First-principles data

| Compound | System | Functional | Remark | Result |
|---|---|---|---|---|
| a Si dangling bond (backed by three O) near the interface of SiO2 on Si0.75Ge0.25(110) strained to Si | 4.3 Å into the amorphous SiO2 from interface 2, total charge 0, reaction: Si• + HCl → Si-Cl + H | HISS | one path at one site in one model; an end point may not be fully relaxed; not checked against measurements | energy of the initial state relative to the neutral dangling bond alone and HCl in the gas 0.72 eV; energy of the final state relative to the neutral dangling bond alone and HCl in the gas -0.23 eV; reaction energy from separated reactants to separated products -0.28 eV |
| Si dangling-bond site (neighbours: two O, one Ge) near the SiO2-on-Ge(001) interface | 1.1 Å into the amorphous SiO2 from interface 2, total charge 0, reaction: Si• + HCl → Si-Cl + H | DFT-r2SCAN | one path at one site in one model; not checked against measurements | energy of the initial state relative to the neutral dangling bond alone and HCl in the gas 0.37 eV; energy of the transition state relative to the neutral dangling bond alone and HCl in the gas 0.64 eV; reaction energy from separated reactants to separated products 0.16 eV |
| near-interface Si dangling bond backed by three Si, HfSiO4 on Si(001) | 0.5 Å into the Si from interface 2, the lower (001) face of Si against HfSiO4, total charge 0, reaction: Si• + HCl → Si-Cl + H | RPBE | one path at one site in one model; the released atom ends up bonded, not free; not checked against measurements | energy of the initial state relative to the neutral dangling bond alone and HCl in the gas 0.94 eV; energy of the final state relative to the neutral dangling bond alone and HCl in the gas -0.22 eV |